crystal & symmetry & theory & calculated band gap E$_g$ [eV] \\
\hline
Al2 In1 Y2 & Cmmm & DFT (r2SCAN) & 0.00 \\
Cr1 O6 Ta1 Zr1 & P4$_2$nm & hybrid DFT (HSE06) & 4.04 \\